First-principles data

dolomite MgCaC₂O₆ [No. 148], uniaxially strained by +1.6% along [11-20]
functional: evGW0@r²SCAN
calculated band gap: 9.17 eV

PbLa₂SrO₆ [No. 148]
functional: PBEsol+D3
hole mass (harmonic mean over directions): 1.150 m_e

Sr₂TeCl₂ [No. 166], lattice parameters set to Sr₂TeBr₂ values
functional: HSE06+D3
elastic constant C33: 1.74 GPa
elastic constant C44: 0.61 GPa
Poisson's ratio (Hill average): 0.194

rhombohedral MoS₂
functional: r²SCAN50
calculated smallest direct gap: 4.531 eV